DFT results

Si on C's site near the interface of nitrided SiO2 on the polar faces of 4H-SiC, 6.4 Å into the 4H-SiC from interface 1, the Si face, (0001), of 4H-SiC against nitrided SiO2, at a site bonded to 4 Si
functional: TASK
remark: one site in one model; the same calculation in HSE06 missed its lab check
+1/0 trap level above the valence band edge of 4H-SiC: 0.15 eV